DFT results

- isolated As⁰–Y⁰ atom pair, spin treatment: unrestricted, state: lowest found: scalar-relativistic LDA (remark: unlike r2SCAN's) net number of unpaired spins at a separation of 1.4 Å 0.00
- heavily nitrogen-doped 3C-SiC (F-43m) with 1.56% carbon-site substitution (7.6×10²⁰ cm⁻³), periodically repeated neutral dopants, lattice constants fixed at the undoped r2SCAN values, no SOC: HSE06 on r2SCAN geometries (remark: this method missed its lab check) calculated change in the gap between the host-like VBM and CBM on doping -0.038 eV
- cadmium (space group P63/mmc), (0001) I2 intrinsic stacking fault: RPBE on r2SCAN geometries (remark: not checked against measurements) fault energy per unit area 24.2 mJ/m²
- dissociative ionization of gas-phase GaF2Cl by electron impact to give GaF2⁺ + Cl + 2e⁻: ωB97M-V//ωB97X-D3(BJ) (remark: not checked against measurements) reaction threshold energy from thermochemistry at 0 K 13.35 eV
- free-standing (010) slab of monoclinic (P21/c) HfO2 with 6 cation layers, 2 HF adsorbed on each surface per 26 Å² cell: r2SCAN+rVV10 (remark: not checked against measurements) in-plane surface stress τ in the direction of the 5.09 Å cell vector (positive in tension) -1.11 N/m, surface stress perpendicular to the 5.09 Å cell edge (tensile positive) -1.24 N/m, absolute shear surface stress along the 5.09 Å lattice vector 0.48 N/m
- breakdown of CHCNH already adsorbed on rhodium (111) into CNH* and CH*: r2SCAN+rVV10//rev-vdW-DF2 (remark: the same calculation in rev-vdW-DF2 missed its lab check; the slab's lower magnetic state isn't used) activation energy from the adsorbed reactant 0.71 eV
- isolated K⁰–Re⁰ atom pair, state: lowest found, energy reference: free atoms: scalar-relativistic Hartree-Fock (remark: not checked against measurements; lacks spin-orbit coupling, which matters here) V(r = 1.6 Å) 16.91 eV, V(r = 1.8 Å) 9.425 eV, V(r = 2 Å) 5.864 eV, V(r = 2.2 Å) 3.952 eV, V(r = 2.4 Å) 2.750 eV, V(r = 2.6 Å) 1.796 eV
- breakup of a free Co(NH2) molecule into atomic cobalt and NH2⁻ on electron capture: ωB97M-V//ωB97X-D3(BJ) (remark: not checked against measurements; spin-contaminated) reaction threshold energy from thermochemistry at 0 K 2.32 eV
- HF-mediated Ga–Sb bond scission in the GaSb model cluster GaCl2(H2O)-SbH2 in water, plus 3 explicit H2O, etchant conc. 1 M, route beginning with attachment of the incoming group to the metal: ωB97M-V/SMD//B3LYP-D4 (remark: this method missed its lab check; the change with temperature is unreliable; the metal has fewer neighbors than in many solids, so may react far more easily than its film; the metal may hold too few waters; ωB97M-V's barriers on metals are below measured ones) free energy of activation ΔG_act (80 °C, max. rise from reactants or any prior minimum) 88.5 kJ mol⁻¹, log10 of the Eyring rate constant per bond (s⁻¹) at 80 °C and 1 M etchant -0.2
- O vacancy in the near-interface region of SiO2 on polar-face GaN, 1.8 Å into the amorphous SiO2 from interface 2, the N face, (000-1), of GaN against SiO2, at a site bonded to 1 Ga + 1 Si, Fermi level at the VBM of GaN, against O2 molecules: r2SCAN (remark: one site in one model; the defect moves or rebonds away from this site; not converged with the cell's size; not checked against measurements) defect formation energy in charge state +2 1.15 eV, defect formation energy in charge state +1 3.30 eV
- the reaction Ir(CH2CHCH2)(CO)3* → Ir(CH2CCH2)(CO)3* + H* on Ir(211): optB88-vdW//rev-vdW-DF2 (remark: this method puts whole depositions too far uphill) reaction energy for separately adsorbed reactants and products -1.11 eV
- polar orthorhombic (Pca21) HfO2 with Yb on 18.8% of the cation sites and compensating vacancies on 4.69% of the O sites, stress-free, one quasi-random Hf26Yb6O61 cell: r2SCAN+rVV10 (remark: the polar phase is strongly distorted; a more distorted form of the stress-free polar phase is lower) average QTAIM atomic charge of Yb 2.22 e, average QTAIM atomic charge of Hf 2.72 e, average QTAIM atomic charge of O -1.38 e